DFT results

Compound  Case  Functional  Remark  Incorporation energy of ½F2 into the O vacancy (initial charge 0, final charge +1, Fermi energy at the CBM, negative if exothermic) [eV]  Incorporation energy of ½F2 into the O vacancy (initial charge +2, final charge +1, Fermi energy at the CBM, negative if exothermic) [eV]
substitutional fluorine impurity (F_O) in amorphous InGaZnO4 prepared by melt quenching at 3 K/ps  O site coordinated by two Zn (2.02, 2.10 Å) and two In (2.07, 2.12 Å) in the pristine host  HISS  a learned potential made the glass; not checked against measurements; one site in one model  -4.09  -5.19